Calculated properties

Calculations on VNbTa₂N₄ in #25 with rVV10 yield a V/N of 10.7 A^3/atom.
Calculations on Tl₄SiGe₃P₄ in #8 with HSE06 hybrid DFT yield a ΔHf of 0.14 eV atom⁻¹.